At the PBEsol + Landauer transport level, Si at the symmetric Σ9 (114)[11̄0] tilt GB in Ir (fcc) (solute in place of Ir, solute density per area 0.8 nm⁻²) (remark: the same calculation in r2SCAN missed its lab check on pure metals' clean boundaries; a lower structure may exist; may not be converged) shows a specific resistance added to the clean boundary's of 0.022 fΩ m², a specific resistance of 0.565 fΩ m², a mean electron reflection probability of 53.8 % and a Landauer conductance per area of 0.9519 ×10¹⁵ S/m². According to HSE06-D3(BJ)//r2SCAN+rVV10, the reaction O-H* + ZnMe2 → O-ZnMe* + CH4 (first ligand exchange) on hydroxylated α-cristobalite SiO₂(101) (single silanols, 4.9 OH/nm²) (1.63 nm² supercell) (remark: not checked against measurements) has an adsorption energy before reaction (negative if bound) of -0.54 eV, a reaction energy (from the separated reactants to the separated products) of -1.28 eV, a reaction energy (from the separated reactants to the adsorbed products, before desorption) of -1.43 eV and a desorption energy of the gaseous product of 0.15 eV. According to r2SCAN, an O atom (bonded to 3 Ga; 2.65 Å from the defect) at an O vacancy holding two H (charge +2; as one H on metal and a hydroxyl; the missing O was bonded to 2 Ga and 1 Zn; nearest metals Zn at 1.7 Å, Ga at 1.8 Å, Ga at 3.1 Å, Ga at 3.3 Å and Ga at 3.3 Å) in amorphous oxide of Ga and Zn in the atomic ratio 2:1 (remark: such values missed their lab check; a learned potential made the glass; includes a lasting rearrangement of the glass) has a quadrupole coupling C_Q of ¹⁷O of 5.37 MHz and a field-gradient asymmetry η of 0.34. At the r2SCAN level, a Ga atom (bonded to 4 O; 3.68 Å from the defect) at interstitial H (charge -1; as H on metal; nearest metals Zn at 1.7 Å, Zn at 1.7 Å, Ga at 2.6 Å, Ga at 3.0 Å and Zn at 3.4 Å) in amorphous Ga-Zn oxide (Ga:Zn = 1:1) (remark: such values missed their lab check; a learned potential made the glass; the structure isn't a minimum in HSE06; usually not the lowest form at this charge) shows a quadrupole coupling C_Q of ⁷¹Ga of -11.2 MHz and a field-gradient asymmetry η of 0.32. At the PBEsol on HSE06 geometries level, the Si_Ga-V_Ga complex in zinc blende GaP [F4̄3m] (defect charge 0, total spin 1, approximate point group Cs) (remark: such values missed their lab check; not corrected for spin contamination) shows a zero-field splitting D (spin-spin part only) of -630 MHz and a size of the zero-field splitting E (spin-spin part only) of 153 MHz. According to r2SCAN-D4 on a saddle from the learned potential OrbMol-v2, RuOF₄ + GeH₃ → RuOF₃ + GeH₃F (abstraction, gas phase) (remark: not checked against measurements; DFT didn't confirm this saddle) has a transition-state electronic energy relative to the separated reactants (doublet path) of -204.7 kJ/mol. According to RPBE//r2SCAN+rVV10, the reaction Ga(CH3)3(g) → Ga(CH3)2* + CH3* (dissociative adsorption; Ga(CH3)2 goes to the N atom and CH3 to the Al atom) at two top atoms that face each other across a trough (bare Al and bare N) on AlN(101̄0) clean surface (1.23 nm² surface cell) (remark: not checked against measurements) has a reaction energy (from the separated reactants to the product) of -1.16 eV. At the r2SCAN ΔSCF on r2SCAN+rVV10 geometries level, an N atom (bonded to N and O) of intact adsorbed N2O on amorphous HfO₂ surface at a coverage of 6.7 F atoms per nm² (θ = 0.84 nm⁻²) (remark: its lab check passed, but had no case like this; one small patch, and a learned potential made the glass; the surface is metastable, as it has a lower form; less sure, as electrons probably drifted into a level that the hole pulls down) shows a core-level N 1s binding energy (from the vacuum level of the adsorbate-free surface, calibrated to one measured line) of 412.09 eV.